Q: What does rev-vdW-DF2 give for an adsorbed CHC layer on Sc/Si-terminated ScSi(010) (lattice constants c < a < b) (1.16 nm² cell) (remark: the surface itself rearranges)?
A: The electron work function at a surface coverage of 7.7 nm⁻² is 4.01 eV and the average QTAIM (Bader) charge per adsorbate at 7.7 nm⁻² is -1.79 e.

Task: estimate the RPBE on rescaled r²SCAN geometries result for a freestanding 1.19-nm-thick (111)-oriented thin film of ZrN (Fm-3m) (9 atomic layers, both faces Zr-terminated) (remark: this method missed its lab check on elements' work functions).
Answer: work function 4.09 eV

Task: estimate the rev-vdW-DF2 result for an adlayer of MoCp on Si-terminated tetragonal MoSi2(112) (1.65 nm² cell).
Answer: electron work function at a surface coverage of 0.6 nm⁻² 4.11 eV, average QTAIM (Bader) charge per adsorbate at 0.6 nm⁻² 0.25 e, electron work function at a surface coverage of 1.2 nm⁻² 3.80 eV, average QTAIM (Bader) charge per adsorbate at 1.2 nm⁻² 0.22 e, electron work function at a surface coverage of 1.8 nm⁻² 3.72 eV and average QTAIM (Bader) charge per adsorbate at 1.8 nm⁻² 0.17 e

Task: estimate the rev-vdW-DF2 result for an adlayer of RuCp on Ru(10-15) (1.69 nm² cell).
Answer: electron work function at a surface coverage of 2.4 nm⁻² 3.87 eV, average QTAIM (Bader) charge per adsorbate at 2.4 nm⁻² 0.00 e, electron work function at a surface coverage of 3.0 nm⁻² 3.67 eV, average QTAIM (Bader) charge per adsorbate at 3.0 nm⁻² -0.05 e, electron work function at a surface coverage of 3.5 nm⁻² 3.68 eV and average QTAIM (Bader) charge per adsorbate at 3.5 nm⁻² -0.10 e

Q: What does PBEsol on rescaled r²SCAN geometries give for a freestanding 0.62-nm-thick (111)-oriented thin film of Cu (Fm-3m) (3 atomic layers, with 9 N atoms/nm² adsorbed in an ordered layer on the top face) (remark: this method missed its lab check on elements' work functions)?
A: The WF (avg. of top and bottom faces) is 5.67 eV.

Q: What does r²SCAN+rVV10 give for pseudomorphic Rh/Mo(100) (3 monolayers) (remark: the slab's magnetism may be an artefact)?
A: The work function is 4.44 eV, the d_min(first layer–Mo_sub) is 2.56 Å, the average Bader charge of the first-layer atoms is -0.50 e, the magnitude of the topmost atomic layer's Hirshfeld magnetic moment per atom (spin only) is 1.14 μB and the surface d-band center vs. E_F, top layer is -1.75 eV.

Task: estimate the r²SCAN+rVV10 result for pseudomorphic Os/Ni(100) (1 monolayer).
Answer: work function 5.66 eV, d_min(first layer–Ni_sub) 2.57 Å, average Bader charge of the first-layer atoms -0.09 e, magnitude of the topmost atomic layer's Hirshfeld magnetic moment per atom (spin only) 0.05 μB and surface d-band center vs. E_F, top layer -2.18 eV

Q: What does rev-vdW-DF2//r²SCAN+rVV10 give for initially bare Ni(110), after adsorbing 23.6 H per nm² (0.68 nm² cell) (remark: its electronic state is in doubt; r2SCAN+rVV10 missed its lab check on level shifts)?
A: The work function is 5.72 eV and the shift in work function (ΔΦ) caused by the surface modification is 0.94 eV.

Task: estimate the rev-vdW-DF2 result for an adsorbed layer of NH on Si-terminated Mo3Si(110) (1.35 nm² cell) (remark: the surface itself rearranges).
Answer: electron work function at a surface coverage of 11.8 nm⁻² 3.18 eV, average QTAIM (Bader) charge per adsorbate at 11.8 nm⁻² -1.27 e, electron work function at a surface coverage of 13.3 nm⁻² 3.17 eV, average QTAIM (Bader) charge per adsorbate at 13.3 nm⁻² -1.27 e, electron work function at a surface coverage of 14.0 nm⁻² 3.20 eV and average QTAIM (Bader) charge per adsorbate at 14.0 nm⁻² -1.25 e

Task: estimate the PBEsol on rescaled r²SCAN geometries result for an unsupported Ø 1.52 nm nanowire with [100] axial orientation, made of Nb (Im-3m) (33 atoms per repeat) (remark: this method missed its lab check on elements' work functions).
Answer: work function 3.96 eV

Q: What does DFT (r2SCAN) give for an unsupported Ø 0.87 nm nanowire with [0001] axial orientation, made of WC (P-6m2) (16 atoms per repeat, as W8C8) (remark: this method missed its lab check on elements' work functions; magnetic here, unlike the bulk, perhaps spuriously)?
A: The work function is 4.84 eV.

Q: What does rev-vdW-DF2 give for an adlayer of N(CH3)2 on Al/Ni-terminated NiAl(110) (0.94 nm² cell) (remark: the surface itself rearranges; at best metastable in rev-vdW-DF2)?
A: The electron work function at a surface coverage of 6.4 nm⁻² is 3.79 eV and the average QTAIM (Bader) charge per adsorbate at 6.4 nm⁻² is -0.75 e.

Task: estimate the RPBE on rescaled r²SCAN geometries result for an unsupported Ø 1 nm nanowire with [110] axial orientation, made of CoSi (P213) (46 atoms per repeat, as Co23Si23) (remark: this method missed its lab check on elements' work functions).
Answer: work function 4.45 eV

Task: estimate the RPBE on rescaled r²SCAN geometries result for an unsupported Ø 1.66 nm nanowire with [110] axial orientation, made of NiSi2 (Fm-3m) (63 atoms per repeat, as Ni21Si42) (remark: this method missed its lab check on elements' work functions).
Answer: work function 4.61 eV

Task: estimate the rev-vdW-DF2 result for a layer of Al adatoms on the Al-terminated (100) surface of RuAl (1.07 nm² cell) (remark: at best metastable in rev-vdW-DF2).
Answer: electron work function at a surface coverage of 14.9 nm⁻² 4.30 eV, average QTAIM (Bader) charge per adsorbate at 14.9 nm⁻² -0.01 e, electron work function at a surface coverage of 16.7 nm⁻² 4.49 eV and average QTAIM (Bader) charge per adsorbate at 16.7 nm⁻² 0.06 e

Q: What does rev-vdW-DF2 give for CH-covered Al-terminated θ-CuAl2(001) (1.46 nm² cell) (remark: the surface itself rearranges)?
A: The electron work function at a surface coverage of 9.6 nm⁻² is 3.88 eV and the average QTAIM (Bader) charge per adsorbate at 9.6 nm⁻² is -2.09 e.